Simulation summary

With PBEsol on r2SCAN geometries, we obtain for Bi on Mo's site in MoN in Pnma (remark: not checked against measurements; the perfect host can distort, which makes this less sure) a Bi impurity formation energy, referenced to bulk Bi and bulk Mo of 5.95 eV.
Calculations on Sn on Mo's site in MoC in P-6m2 (rich limits set by the pure elements or spontaneous vacancies, ignoring other compounds) with r²SCAN (remark: not checked against measurements) yield a Sn impurity formation energy in the Mo-rich limit, referenced to bulk Sn of 5.35 eV and a Sn impurity formation energy in the C-rich limit, referenced to bulk Sn of 4.92 eV.
With r²SCAN, we obtain for silver replacing zirconium (Ag_{Zr}) in ZrC in No. 225 (remark: not checked against measurements) an Ag impurity formation energy, referenced to bulk Ag and bulk Zr of 7.53 eV.
Calculations on Hf on Ta's site in Ta2AlC in P63/mmc with optB86b-vdW on r2SCAN geometries (remark: not checked against measurements) yield a Hf impurity formation energy, referenced to bulk Hf and bulk Ta of -0.46 eV.
With PBEsol on r2SCAN geometries, we obtain for Li on Ti's site in Ti2AlN in P63/mmc (remark: not checked against measurements) a Li impurity formation energy, referenced to bulk Li and bulk Ti of 1.94 eV.
With RPBE on r2SCAN geometries, we obtain for Ti interstitial in a-ZrB2 (initial guess: largest voids, structure relaxed, mean across sites) (remark: not checked against measurements; a learned potential made the glass) a solution energy with bulk titanium as the reference state of 0.01 eV.
With HSE06 on r2SCAN geometries, we obtain for Ir interstitial in a-HfAl2O5 (charge state +1, E_F at midgap, averaged over the lowest-energy site of each cell) (remark: not checked against measurements; a learned potential made the glass; the glass settled further in some cells) a formation energy with μ_Ir set to the energy of an isolated Ir atom of -4.18 eV.
With r2SCAN+rVV10 on r2SCAN geometries, we obtain for an extra Co atom in densified amorphous SiO2 (charge state +2, E_F at midgap, averaged over the lowest-energy site of each cell) (remark: not checked against measurements; the glass is a bond-switching model) a solution energy with bulk cobalt as the reference state of 3.27 eV and a formation energy with μ_Co set to the energy of an isolated Co atom of -1.62 eV.
With RPBE on r2SCAN geometries, we obtain for potassium replacing tungsten (K_{W}) in WSi2 in No. 139 (remark: not checked against measurements; may not be converged with the cell's size) a K impurity formation energy, referenced to bulk K and bulk W of 7.89 eV.
Calculations on calcium replacing tungsten (Ca_{W}) in WN in No. 221 (Δμ_i ≤ 0 and vacancy E_f ≥ 0 as the only bounds on the rich limits, no limits from other compounds) with r²SCAN (remark: not checked against measurements) yield a Ca impurity formation energy in the W-rich limit, referenced to bulk Ca of 2.51 eV and a Ca impurity formation energy in the N-rich limit, referenced to bulk Ca of 1.55 eV.
With r²SCAN, we obtain for gallium replacing tantalum (Ga_{Ta}) in TaN in No. 187 (Δμ_i ≤ 0 and vacancy E_f ≥ 0 as the only bounds on the rich limits, no limits from other compounds) (remark: not checked against measurements) a Ga impurity formation energy in the Ta-rich limit, referenced to bulk Ga of 4.29 eV and a Ga impurity formation energy in the N-rich limit, referenced to bulk Ga of 1.63 eV.
With DD-PBE0 on r2SCAN geometries, we obtain for an interstitial Ir impurity in hydrogenated silicon carbonitride dielectric (amorphous SiCN:H, [H] = 21 at.%) (charge state -1, E_F at midgap, averaged over the lowest-energy site of each cell) (remark: not checked against measurements; the glass is a bond-switching model; the guest binds to a flaw of the glass in some cells; the glass settled further in some cells) a formation energy with μ_Ir set to the energy of an isolated Ir atom of -6.17 eV.
With r²SCAN, we obtain for nickel replacing palladium (Ni_{Pd}) in Pd2Si in No. 189 (lowest of the nonequivalent sites, elemental-reference or zero-vacancy-energy bounds for the rich limits, equilibrium with other compounds disregarded) (remark: not checked against measurements) a Ni impurity formation energy in the Pd-rich limit, referenced to bulk Ni of 0.34 eV and a Ni impurity formation energy in the Si-rich limit, referenced to bulk Ni of -0.70 eV.
With RPBE on r2SCAN geometries, we obtain for germanium replacing silicon (Ge_{Si}) in IrSi in No. 62 (remark: not checked against measurements) a Ge impurity formation energy, referenced to bulk Ge and bulk Si of 0.78 eV.
With PBEsol on r2SCAN geometries, we obtain for Ni interstitial in a-ZrSiO4 (charge state +2, E_F at midgap, averaged over the lowest-energy site of each cell) (remark: not checked against measurements; a learned potential made the glass) a solution energy with bulk nickel as the reference state of 1.33 eV and a formation energy with μ_Ni set to the energy of an isolated Ni atom of -4.13 eV.
Calculations on Al on Ru's site in RuSi in Pm-3m with r²SCAN (remark: not checked against measurements; may not be converged with the cell's size) yield an Al impurity formation energy, referenced to bulk Al and bulk Ru of 3.13 eV.
With PBEsol on rescaled r2SCAN geometries, we obtain for the chlorine interstitial (Cl_{i}) in W in No. 223 (most favorable site, Cl 5-fold coordinated to W, μ_Cl referenced to HCl consumed and H2 formed) (remark: not checked against measurements) a solution energy E_sol excluding zero-point energy of 6.62 eV and an energy of solution corrected for zero-point vibrations using r2SCAN frequencies of 6.66 eV.
Calculations on Ti on Ir's site in IrO2 in P42/mnm with optB86b-vdW on r2SCAN geometries (remark: not checked against measurements) yield a Ti impurity formation energy, referenced to bulk Ti and bulk Ir of -6.44 eV.
With r²SCAN, we obtain for Sc on Si's site in NiSi in Pnma (remark: not checked against measurements) a Sc impurity formation energy, referenced to bulk Sc and bulk Si of 0.09 eV.
Calculations on vanadium replacing nickel in Ni2Al3 in No. 164 (Δμ_i ≤ 0 and vacancy E_f ≥ 0 as the only bounds on the rich limits, no limits from other compounds) with optB86b-vdW on r2SCAN geometries (remark: not checked against measurements) yield a V impurity formation energy in the Ni-rich limit, referenced to bulk V of 2.91 eV and a V impurity formation energy in the Al-rich limit, referenced to bulk V of 1.36 eV.
With r²SCAN, we obtain for Ti interstitial in a-Ni55W45 (initial guess: largest voids, structure relaxed, mean across sites) (remark: not checked against measurements; a learned potential made the glass) a solution energy with bulk titanium as the reference state of -0.58 eV and an E_sol at the saddle point of the easiest hop, referenced to bulk Ti of 2.01 eV.
With RPBE on r2SCAN geometries, we obtain for beryllium replacing aluminum (Be_{Al}) in RuAl in No. 221 (Δμ_i ≤ 0 and vacancy E_f ≥ 0 as the only bounds on the rich limits, no limits from other compounds) (remark: not checked against measurements) a Be impurity formation energy in the Ru-rich limit, referenced to bulk Be of 0.06 eV and a Be impurity formation energy in the Al-rich limit, referenced to bulk Be of 1.32 eV.
With r²SCAN, we obtain for Ni interstitial in a-ZrO2 (charge state q = 0, lowest-energy site per supercell, averaged over supercells) (remark: not checked against measurements; a learned potential made the glass) a solution energy with bulk nickel as the reference state of 1.46 eV and a formation energy with μ_Ni set to the energy of an isolated Ni atom of -3.13 eV.
Calculations on the manganese interstitial (Mn_{i}) in Ni2Si in No. 62 with RPBE on r2SCAN geometries (remark: not checked against measurements; it pushes an atom of Ni off its site) yield an E_sol(Mn) vs. bulk Mn of 3.12 eV.